Computed values

Compound; Space group; Method; Computed band gap [eV]
scandium indium nitride (ScIn₃N₄); Cm; DFT-HSE06; 1.70